Calculated properties

Compound & Case & Functional & Remark & Result \\
\hline
O-vacancy defect near the interface between SiO2 and Si(110) & 2.4 Å from interface 1 in a-SiO2, coordinated by 2 Si & r²SCAN & one site in one model; a metastable level in HSE06; not converged with the cell's size; the same calculation in HSE06 missed its lab check & (+2/+1) charge transition level above the Si VBM 0.09 eV \\
an O vacancy near the interface of HfO2/SiO2 on Si(001) (model 2) & 3.7 Å into the amorphous HfO2 from interface 3, the second interface of SiO2 with HfO2, at a site bonded to 3 Hf & TASK & one site in one model; a metastable level in HSE06; the same calculation in HSE06 missed its lab check & (+1/0) charge transition level above the Si VBM 0.92 eV \\
an N vacancy near the interface of Si3N4 on Si(111) & 2.4 Å into the amorphous Si3N4 from interface 1, at a site bonded to 3 Si & r²SCAN & one site in one model; one charge is only metastable; the defect moves or rebonds away from this site; the same calculation in HSE06 missed its lab check & (+1/-1) charge transition level above the Si VBM 0.85 eV; (0/-1) charge transition level above the Si VBM -0.43 eV \\
an O vacancy with added H and Cl near the interface of Si4O5N2 on Si(001) & 0.3 Å into the amorphous Si4O5N2 from interface 1 & HSE06 & one site in one model; one charge is only metastable; its depth differs with its charge; this method missed its lab check & (+2/0) charge transition level above the Si VBM -0.80 eV; (+1/0) charge transition level above the Si VBM -1.25 eV \\
an O vacancy near the interface of Hf0.5Zr0.5O2/SiO2 on Si(001) & 1.1 Å into the amorphous Hf0.5Zr0.5O2 from interface 2, the first interface of SiO2 with Hf0.5Zr0.5O2, at a site bonded to 1 Hf + 2 Zr & HSE06 & one site in one model; a metastable level; this method missed its lab check & (+1/0) charge transition level above the Si VBM 0.94 eV; (+1/0) charge transition level below the CBM of Si 0.19 eV; (+1/0) charge transition level above the VBM of amorphous SiO2 4.41 eV; E_C − E_t (+1/0, a-SiO2) 3.06 eV; (+1/0) charge transition level above the VBM of amorphous Hf0.5Zr0.5O2 4.06 eV; E_C − E_t (+1/0, a-Hf0.5Zr0.5O2) 1.25 eV \\